First-principles data

With r2SCAN, for its lowest face, we obtain for CoNi3Si8 in P4/mmm, #123 a surface energy of 1.29 J/m² and a work function of 4.81 eV.

Calculations on CsSc4Zr8N15 in C2/m, #12 with r2SCAN, for its lowest face yield a surface energy of 0.25 J/m² and an ionisation energy of the face of 3.48 eV.